Calculated properties

the gas-phase reaction Mo(PF3)6 → Mo(PF3)5 + PF3 was studied in r2SCAN-D4//PBE0-D3(BJ) (remark: the same calculation in ωB97M-V missed its lab check), where its reaction enthalpy at 298 K equals 182.4 kJ/mol. the gas-phase reaction GaCl2(OiPr) → GaCl2(OH) + propene was studied in ωB97M-V//PBE0-D3(BJ) (remark: not checked against measurements), where its reaction enthalpy at 298 K equals 60.8 kJ/mol, its Gibbs energy of reaction at 298 K and 1 bar equals 8 kJ/mol, its Gibbs energy of reaction at 500 K and 1 bar equals -30 kJ/mol and its Gibbs energy of reaction at 700 K and 1 bar equals -68 kJ/mol. Within r2SCAN+rVV10//PBE0-D3(BJ), the gas-phase reaction PtO2 → PtO + O (remark: not checked against measurements) is found to have a reaction enthalpy at 298 K of 480.5 kJ/mol. the gas-phase ligand exchange Ir(acac)(CO)2 + Si2H6 → IrH(CO)2 + CH3C(O)CHC(CH3)OSiH2SiH3 (acac: acetylacetonate) was studied in PBE0-D3(BJ)//ωB97X-D3(BJ) (remark: not checked against measurements), where its reaction enthalpy at 298 K equals 155.2 kJ/mol. the gas-phase reaction MoBr4 + NH3 → MoBr3(NH2) + HBr was studied in r2SCAN-D4//PBE0-D3(BJ) (remark: not checked against measurements), where its reaction enthalpy at 298 K equals 60.8 kJ/mol. Within r2SCAN-D4//PBE0-D3(BJ), the gas-phase reaction Ru(EtCp)Et(CO)2 + NH3 → RuEt(NH2)(CO)2 + EtCpH (remark: not checked against measurements) is found to have a reaction enthalpy at 298 K of 181.5 kJ/mol. the gas-phase reaction Ru(chd)(CO)2 + Si(OH)(OSiH3)3 → RuH(OSi(OSiH3)3)(chd)(CO)2 (second reactant: a molecular model of a lone silanol; surface modeled: silica; chd: 1,3-cyclohexadiene) was studied in PW6B95-D3(BJ)//ωB97X-D3(BJ) (remark: not checked against measurements; the path may end in a higher isomer of the product), where its reaction enthalpy at 298 K equals -37.8 kJ/mol. Within PW6B95-D3(BJ)//ωB97X-D3(BJ), the gas-phase ligand exchange Rh(C2H4)2Cp + AlCl3 → Rh(C2H4)2Cl + AlCpCl2 (remark: not checked against measurements) is found to have a reaction enthalpy at 298 K of 128.0 kJ/mol. Within CCSD(T)//ωB97X-D3(BJ), the gas-phase ligand exchange Ir(CH2CHCH2)(CO)3 + SiH2Cl2 → IrCl(CO)3 + SiH2ClCH2CHCH2 (remark: not checked against measurements) is found to have a reaction enthalpy at 298 K of 35.6 kJ/mol. the gas-phase reaction Ir(EtCp)(cod) + HF → IrF(cod) + EtCpH (cod: 1,5-cyclooctadiene) was studied in ωB97M-V//PBE0-D3(BJ) (remark: not checked against measurements), where its reaction enthalpy at 298 K equals 192.0 kJ/mol, its Gibbs energy of reaction at 298 K and 1 bar equals 173 kJ/mol, its Gibbs energy of reaction at 500 K and 1 bar equals 159 kJ/mol and its Gibbs energy of reaction at 700 K and 1 bar equals 146 kJ/mol. the gas-phase reaction Ti(OEt)4 → TiH(OEt)3 + MeCHO was studied in r2SCAN-D4//PBE0-D3(BJ) (remark: not checked against measurements), where its reaction enthalpy at 298 K equals 218.5 kJ/mol. Within ωB97M-V//ωB97X-D3(BJ), the vapor-phase conversion of TaBr5 and BH3 into TaHBr4 and BH2Br by exchange of ligands (remark: not checked against measurements) is found to have a reaction enthalpy at 298 K of 19.3 kJ/mol, a Gibbs energy of reaction at 100 °C and 1 bar of 8.2 kJ/mol, a Gibbs energy of reaction at 200 °C and 1 bar of 5.2 kJ/mol, a Gibbs energy of reaction at 300 °C and 1 bar of 2.2 kJ/mol and a Gibbs energy of reaction at 400 °C and 1 bar of -0.8 kJ/mol. the gas-phase insertion TaF5 + SiCl2 → Ta(SiCl2F)F4 was studied in PW6B95-D3(BJ)//ωB97X-D3(BJ) (remark: the same calculation in ωB97M-V missed its lab check on transition metals' reaction enthalpies), where its reaction enthalpy at 298 K equals -100.2 kJ/mol. Within r2SCAN-D4//ωB97X-D3(BJ), the vapor-phase conversion of Pt(PF3)3 into PtH2(PF3)3 via H2 oxidative addition (remark: the same calculation in ωB97M-V missed its lab check on transition metals' reaction enthalpies; the path may end in a higher isomer of the product) is found to have a reaction enthalpy at 298 K of -20.7 kJ/mol. Within PBE0-D3(BJ), the gas-phase reaction Al(acac)I2 → AlI2 + acac (acac: acetylacetonate) (remark: not checked against measurements) is found to have a reaction enthalpy at 298 K of 543.7 kJ/mol and a reaction entropy at 298 K and 1 bar of 219 J/(mol K). Within PBE0-D3(BJ), the gas-phase reaction CH3OH → CH3 + OH is found to have a reaction enthalpy at 298 K of 375.5 kJ/mol and a reaction entropy at 298 K and 1 bar of 140 J/(mol K). the gas-phase reaction WCl5 + Si(OCH3)(OSiH3)3 → W(CH3O)Cl4 + SiCl(OSiH3)3 (second reactant: a molecular model of a methoxy group; surface modeled: silica) was studied in PW6B95-D3(BJ)//ωB97X-D3(BJ) (remark: not checked against measurements; strong spin-orbit coupling is left out), where its reaction enthalpy at 298 K equals -23.1 kJ/mol. Within RPBE//PBE0-D3(BJ), the gas-phase reaction ZnCl2 → ZnCl + Cl is found to have a reaction enthalpy at 298 K of 394.7 kJ/mol. the vapor-phase conversion of TiBr4 and SiCl4 into TiBr3Cl and SiBrCl3 by exchange of ligands was studied in r2SCAN-D4//ωB97X-D3(BJ) (remark: not checked against measurements), where its reaction enthalpy at 298 K equals 7.8 kJ/mol. Within ωB97M-V//PBE0-D3(BJ), the gas-phase reaction Si(NMe2)3(OMe) → SiH(NMe2)3 + HCHO (remark: not checked against measurements) is found to have a reaction enthalpy at 298 K of 207.6 kJ/mol, a Gibbs energy of reaction at 298 K and 1 bar of 161 kJ/mol, a Gibbs energy of reaction at 500 K and 1 bar of 128 kJ/mol and a Gibbs energy of reaction at 700 K and 1 bar of 95 kJ/mol. the gas-phase reaction Al(C2H5)2Br → AlH(C2H5)Br + C2H4 was studied in r2SCAN-D4//PBE0-D3(BJ) (remark: the same calculation in ωB97M-V missed its lab check), where its reaction enthalpy at 298 K equals 131.6 kJ/mol. the vapor-phase conversion of Ir(CH2CHCH2)(CO)3 into IrH(CH2CHCH2)Cl(CO)3 via HCl oxidative addition was studied in r2SCAN-D4//ωB97X-D3(BJ) (remark: the same calculation in ωB97M-V missed its lab check on transition metals' reaction enthalpies; the path may end in a higher isomer of the product), where its reaction enthalpy at 298 K equals -18.2 kJ/mol. the gas-phase reaction between GeH4 and SiH2 yielding the insertion product GeH3SiH3 was studied in PW6B95-D3(BJ)//ωB97X-D3(BJ), where its reaction enthalpy at 298 K equals -245.9 kJ/mol. the gas-phase reaction SiH3(NiPr2) → SiH4 + iPrN=CMe2 was studied in CCSD(T)//PBE0-D3(BJ) (remark: not checked against measurements), where its reaction enthalpy at 298 K equals 104.4 kJ/mol. the gas-phase reaction AlH2Cl → AlHCl + H was studied in PBE0-D3(BJ) (remark: not checked against measurements), where its reaction enthalpy at 298 K equals 330.2 kJ/mol and its reaction entropy at 298 K and 1 bar equals 120 J/(mol K). Within rev-vdW-DF2//PBE0-D3(BJ), the gas-phase reaction SiHBr3 → SiHBr2 + Br (remark: not checked against measurements) is found to have a reaction enthalpy at 298 K of 360.4 kJ/mol. Within rev-vdW-DF2//PBE0-D3(BJ), the gas-phase reaction Ru(EtCp)2 → Ru(EtCp) + EtCp (remark: not checked against measurements) is found to have a reaction enthalpy at 298 K of 569.3 kJ/mol. Within r2SCAN-D4//PBE0-D3(BJ), the gas-phase reaction Si(CH3)3(OC(CF3)(CHC(CF3)(O))) → Si(CH3)3(OC(CF3)(CHCO)) + CF3 (remark: not checked against measurements) is found to have a reaction enthalpy at 298 K of 310.5 kJ/mol. Within PW6B95-D3(BJ)//ωB97X-D3(BJ), the gas-phase abstraction Al(CH3)3 + Cl → Al(CH2)(CH3)2 + HCl is found to have a reaction enthalpy at 298 K of -19.7 kJ/mol. Within r2SCAN-D4//PBE0-D3(BJ), the gas-phase reaction ZrH4 + H2O → ZrH3(OH) + H2 (remark: not checked against measurements) is found to have a reaction enthalpy at 298 K of -208.8 kJ/mol. the gas-phase ligand exchange WOCl4 + BH3 → WH(O)Cl3 + BH2Cl was studied in PBE0-D3(BJ)//ωB97X-D3(BJ) (remark: not checked against measurements), where its reaction enthalpy at 298 K equals -24.5 kJ/mol. the gas-phase reaction NiO → Ni + O was studied in r2SCAN+rVV10//PBE0-D3(BJ) (remark: not checked against measurements; a ground state's spin is unsure), where its reaction enthalpy at 298 K equals 416.5 kJ/mol.